{"compound": "O-decorated Σ5 (310)[001] symmetric tilt GB in face-centred cubic Ir", "system": "interstitial solute, areal density 1.07 nm⁻²", "method": "LAK + Landauer transport", "remark": "the same calculation in r2SCAN missed its lab check on pure metals' clean boundaries; may not be converged", "segregation-induced change in GB specific resistance [fΩ m²]": -0.035}
{"compound": "SiO2(101) (α-cristobalite, 4.9 single silanols/nm²)", "system": "loss peak (mostly the O-H stretch of hydrogen-bonded OH bonded to Si; the lower in wavenumber of 2 such) in the infrared difference spectrum (after less before, reacting groups only, field normal to the surface, 20 cm-1 line width) of the step Ge-O-H* + HfCl4 → Ge-O-HfCl3* + HCl (earlier: GeCl4 binds at O-H and loses Cl as HCl, then H2O replaces the grafted group's Cl with OH, releasing HCl (three times)), A_cell = 1.6 nm²", "method": "r2SCAN+rVV10", "remark": "such values missed their lab check in r2SCAN+rVV10; the product may have lower forms", "ω_harm [cm⁻¹]": 3441}
{"compound": "subsurface interstitial N under the Ru(10-10) surface", "system": "the most weakly bound atom of an adsorbed layer of 4.3 N atoms/nm² (3 per cell), with the others left on the surface, most stable site 2.15 to 4.3 Å deep", "method": "r2SCAN+rVV10 on rescaled rev-vdW-DF2 geometries", "remark": "the same calculation in rev-vdW-DF2 missed its lab check on pure metals", "energy relative to the adsorbed state N* [eV]": 2.49}
{"compound": "aluminum (110) (clean starting surface, added fluorine coverage 4.4 nm⁻²)", "system": "recoil ejection of F from the surface, 0.90 nm² slab at 0 K, outermost F launched along the outward normal, 1 bond to substrate Al", "method": "r2SCAN+rVV10 on r2SCAN geometries", "remark": "the same calculation in r2SCAN missed its lab check on differences between elements' cohesive energies", "ΔE for removal of neutral F to infinity (all atoms frozen) [eV]": 7.06}
{"compound": "the aqueous cleavage of the Si-N bond of Si(NH2)3-NH2 (a cluster model of silicon nitride) by HF with H3PO4", "system": "3 further explicit waters, etchant at 1 mol/L, its parts already together, associative path", "method": "PBE0-D3(BJ)/SMD//B3LYP-D4", "remark": "this method missed its lab check; the change with temperature is unreliable; another of the molecules may react from a side branch more easily; ωB97M-V's Si-N barriers are far below those from measured etch rates", "log10 of the per-bond transition state theory rate in s⁻¹ at 80 °C with 1 M preformed etchant complex": 6.4, "log10 of the per-bond transition state theory rate in s⁻¹ at 160 °C with 1 M preformed etchant complex": 7.6}
{"compound": "O2CH⁻ formation from gaseous Cu(O2CH)2 by electron-induced ion-pair dissociation, leaving Cu(O2CH)⁺", "method": "CCSD(T)//ωB97X-D3(BJ)", "remark": "not checked against measurements", "thermochemical threshold at 0 K [eV]": 9.33}
{"compound": "alpha-Al2O3", "system": "Zn_Al–H_i center, charge +2, spin 1, about C1 symmetry, nucleus: Al with 6 O at 1.82 to 2.00 Å, 3.25 Å from the atom with the most spin", "method": "PBEsol on HSE06 geometries", "quadrupole coupling constant C_Q(²⁷Al) [MHz]": -2.47, "Voronoi spin population of the atom [electrons]": -0.005}
{"compound": "Ruddlesden-Popper-type Ba5Zr4O13", "system": "stress-free, space group C2/c, the ideal Ruddlesden-Popper cell's axes a ≤ b, single domain at 0 K and fixed strain", "method": "PBEsol", "remark": "not checked against measurements; its symmetry isn't settled", "large-signal ε_r (E ∥ b, ±1 MV/cm)": 54.5, "induced dipole moment per unit volume along b in a 1 MV/cm field [μC/cm2]": 4.74, "ESD at 1 MV/cm along b [J/cm³]": 2.37}
{"compound": "amorphous oxide of In and Zn in the atomic ratio 2:1", "system": "O atom (bonded to 3 In; 2.74 Å from the defect) at an O vacancy with one H 2.5 Å away (charge -1; as H on metal; the missing O was bonded to 4 In; the metals nearest to the vacant site are In at 1.6 Å, In at 1.9 Å, In at 2.4 Å, In at 2.6 Å and Zn at 3.6 Å)", "method": "LAK on r2SCAN geometries", "remark": "such values missed their lab check; a learned potential made the glass; it may ionize in a larger cell; metals trap two of the electrons, and in HSE06 such forms are almost never as stable as charge +1; the sign means little, as η is near 1", "¹⁷O C_Q [MHz]": -3.73}
{"compound": "SiH3(NMe2) adsorbed on bare Re(0001)", "system": "coverage 0.95 per nm², intact", "method": "r2SCAN+rVV10", "deformation energy of the surface [eV]": 0.19, "adsorbate preparation energy [eV]": 2.01, "ΔE_int of the deformed adsorbate and slab [eV]": -5.85, "ΔE_c,nl on adsorption (nonlocal dispersion term) [eV]": -0.64}
{"compound": "solid C4N4S4Si (SMILES S=C=N[Si](N=C=S)(N=C=S)N=C=S)", "system": "molecular crystal, space group I41/a, 8 formula units per primitive cell", "method": "r2SCAN-D4//rev-vdW-DF2", "remark": "the same calculation in rev-vdW-DF2 missed its lab check on differences between like compounds; melting and decomposition are ignored; a very soft mode may overstate the entropy and pressure", "log₁₀[p_vap(25 °C)/Pa]": 0.6, "log₁₀[p_vap(75 °C)/Pa]": 3.2, "log₁₀[p_vap(125 °C)/Pa]": 5.1, "T_sub(P_vap = 1 Torr) [K]": 326}
{"compound": "polar orthorhombic (Pca21) Hf0.75Zr0.25O2 with Ba on 3.12% of the cation sites and compensating vacancies on 1.56% of the O sites", "system": "stress-free, one quasi-random Hf23Zr8BaO63 cell, uniform polarization reversal with oxygen crossing the cation planes, through Pbcm", "method": "r2SCAN+rVV10", "remark": "not checked against measurements", "energy barrier for polarization reversal [meV per formula unit]": 148.8, "ΔE(reversed − initial), same dopant site occupancy [meV per formula unit]": -1.2, "P_sp (half the switching charge along c) [μC/cm2]": 64.2}
{"compound": "unsupported 8-cation-layer (011) slab cleaved from ferroelectric o-Hf0.5Zr0.5O2 (Pca21)", "system": "spontaneous polarization along c, Hf/Zr/Hf/Zr plane sequence, top and bottom surfaces each with 1 NH3 added per 37 Å²", "method": "one-shot HSE06 on r2SCAN+rVV10 orbitals and geometries", "remark": "not checked against measurements; includes the effect of the field from its faces' net charge; the bare film is only metastable; it may have no barrier to the lower form; only metastable", "[E(slab + n NH3) − E(bare slab) − n E(NH3)]/n [eV]": -1.163}
{"compound": "O3 on SH/H-terminated Ge(100)-(2×1), one of each per dimer, with the SH groups all on one side of the dimer row", "system": "not dissociated, surface concentration 0.78E14 cm-2", "method": "r2SCAN+rVV10", "remark": "at best metastable, as a reacted form is lower in r2SCAN+rVV10; a bond of the surface opens", "q_ads (Bader, net) [e]": -1.34, "adsorption-induced change in vacuum level, ΔE_vac [eV]": 0.02}
{"compound": "reaction Cu(iPr-amd)* → Cu* + iPr-amd* on Al/Cu-terminated θ-CuAl2(101)", "system": "iPr-amd: N,N'-diisopropylacetamidinate", "method": "r2SCAN+rVV10//rev-vdW-DF2", "remark": "this method puts whole depositions too far uphill", "ΔE of reaction with adsorbates at infinite separation [eV]": 0.11}
{"compound": "zircon-type ZrSiO4", "system": "F_O–P_Si center, charge +1, spin 1/2, about Cs symmetry, nucleus: F with 2 Zr at 2.09 to 2.23 Å and 1 O at 2.40 Å, part of the defect, 2.65 Å from the atom with the most spin", "method": "HSE06", "remark": "this charge is never the stable one", "Voronoi spin population of the atom [electrons]": 0.000}
{"compound": "adsorbate-free Cu(111)", "system": "C atom (bonded to H, N and 2 C; one of 2 alike) of intact adsorbed (di-sec-butylamino)silane, surface coverage 1.14 nm⁻²", "method": "r2SCAN+rVV10", "bond distance R(C–H) [Å]": 1.10, "bond distance R(C–N) [Å]": 1.48, "bond distance R(C–C) [Å]": 1.53, "height along the surface normal, measured from the adsorbate-free slab's topmost heavy atom [Å]": 3.2}
{"compound": "ordered In0.5Al0.5P", "space_group": "P-4m2, No. 115", "system": "point defect Sn_Al, growth conditions chosen to minimise the dopant's formation energy, chemical potentials of 0 eV (Sn) and -1.39 eV (Al) referenced to the elements", "method": "r2SCAN with HSE06 band edges", "remark": "not checked against measurements", "defect formation energy at the valence band maximum (q = +1) [eV]": -0.96, "defect formation energy at the valence band maximum (q = -1) [eV]": 3.26, "defect formation energy at mid-gap [eV]": 0.17}
{"compound": "polar orthorhombic (Pca21) ZrO2 with Lu on 6.25% of the cation sites and compensating vacancies on 1.56% of the O sites", "system": "biaxially strained (-2%) (111) film, single Zr30Lu2O63 SQS, coherent polarization reversal through the tetragonal structure", "method": "LDA", "remark": "not checked against measurements", "ΔE(reversed − initial), same dopant site occupancy [meV per formula unit]": 6.9, "P_sp (half the switching charge along c) [μC/cm2]": 53.0}
{"compound": "tetragonal P42/nmc Hf0.5Zr0.5O2 with Ba and Ta substituting 3.12% and 6.25% of the cations, respectively", "system": "relaxed lattice parameters and positions (zero stress), one Zr15Hf14Ta2BaO64 SQS, no configurational averaging", "method": "r2SCAN+rVV10", "remark": "not checked against measurements; the tetragonal cell is distorted, and is tetragonal only on average", "bulk modulus K (VRH) [GPa]": 149, "shear modulus (Voigt–Reuss–Hill average) [GPa]": 57}
{"compound": "SiH2Cl2* → SiHCl2* + H* step on IrSi(011) with Si termination, axes b < a < c, and 5.1 F per nm² preadsorbed", "system": "lateral cell area: 1.57 nm²", "method": "harmonic transition-state theory on rev-vdW-DF2", "remark": "this method missed its lab check on clean surfaces' barriers", "log10 of the reverse rate coefficient in s⁻¹ per surface site at 300 °C, for unit coverages of the reacting species": 0.7}
{"compound": "SiFI3* → SiI3* + F* on the Si/Ti-terminated C54-TiSi2(131) surface (lattice parameters a < b < c)", "method": "r2SCAN+rVV10//rev-vdW-DF2", "remark": "not checked against measurements; an adsorbate has partly split; close to its periodic image, so may depend on the cell's size", "ΔE of reaction with adsorbates at infinite separation [eV]": -1.01}
{"compound": "gaseous Ni(CO)", "system": "name: carbonylnickel", "method": "G0W0@ωB97X-D3(BJ)//ωB97X-D3(BJ)", "remark": "not checked against measurements", "E_B of occupied level 7 (numbered from the HOMO, degenerate levels grouped) [eV]": 34.1}
{"compound": "amorphous oxide of In and Ga in the atomic ratio 1:2", "system": "O atom (bonded to 1 In and 2 Ga; 2.83 Å from the defect) at an O vacancy holding one H (charge +1; as H on metal; the missing O was bonded to 1 In and 3 Ga; nearest metals Ga at 1.9 Å, Ga at 1.9 Å, Ga at 2.4 Å, In at 2.7 Å and Ga at 3.2 Å)", "method": "LAK on r2SCAN geometries", "remark": "such values missed their lab check; a learned potential made the glass; the sign means little, as η is near 1", "¹⁷O C_Q [MHz]": -4.68}